Task: estimate the one-shot HSE06 on r2SCAN+rVV10 orbitals and geometries result for a free-standing (110) film of 8 cation layers cut from monoclinic (P21/c) ZrO2 (1×2 cell, bare) (remark: not checked against measurements).
Answer: surface energy per unit area (mean of both faces) 1.37 J m-2 and energy above the bulk monoclinic (P21/c) polymorph 412.2 meV per cation